DFT results

compound	space group	system	theory	energy relative to the unstrained structure [meV atom⁻¹]	average in-plane stress (σ_xx + σ_yy)/2 (tensile > 0) [GPa]
Ge₂N₂O	Cmc2₁, no. 36	+0.8% isotropic strain within the (001) plane	r²SCAN	1.176	1.713